Computed values

rhombohedral Ta2RuCoSi2 (R-3m), Ru_i[0], vs. pure elements, 24 atoms/cell | r2SCAN meta-GGA | defect formation energy: -2.13 eV
orthorhombic Ga6PAs4Sb (Pmm2), V_Ga[0] (site 4 of 6), vs. pure elements, 24 atoms/cell | HSE06 hybrid DFT (remark: doubtful: it includes the strain energy of another functional's geometry) | defect formation energy: 4.01 eV